First-principles data

- Pd3Ga (space group Cmcm, No. 63): r2SCAN Ga-site Vzz 4.65 ×10²¹ V/m², asymmetry parameter η of the Ga EFG tensor 0.13, magnitude of CQ(Ga) 19.2 MHz, max. NQR freq. (Ga) 9.65 MHz
- Cs2CdBrCl3 (space group Immm): HSE06 calculated Eg (direct) 4.74 eV, calculated electronic band gap Eg with SOC included 4.02 eV
- Li2YNpO6 (space group R-3, No. 148): HSE06 calculated Eg 3.15 eV
- La3YRh8 (space group R3m, No. 160): r2SCAN plasma frequency ωp 3.45 eV, r.m.s. Fermi speed 4.38 ×10⁵ m/s, product of electrical resistivity ρ and carrier mean free path λ 18.6 ×10⁻¹⁶ Ω m², minimum plasma frequency 3.25 eV, Drude plasma energy (maximum over directions) 3.54 eV, best-axis ρλ 17.7 ×10⁻¹⁶ Ω m²
- Ca2Au6Sn (space group P-3m1, No. 164): r2SCAN real part of the dielectric constant at a wavelength of 633 nm -15, Im(ε) at 633 nm 17
- La4InSbN (space group Cmcm, No. 63): r²SCAN+rVV10 heat of formation -1.09 eV atom⁻¹
- Sr2AuF6 (space group Cmce): r2SCAN elastic tensor component C11 119 GPa, elastic tensor component C12 53.0 GPa, elastic tensor component C13 53.1 GPa, elastic tensor component C22 97.3 GPa, elastic tensor component C23 51.1 GPa, elastic tensor component C33 97.9 GPa
- Ti5ZnIn4 (space group P4/mmm, No. 123): r2SCAN Ti–Zn nearest-neighbor distance 2.77 Å, distance between nearest indium atoms 2.96 Å, distance between nearest titanium atoms 2.96 Å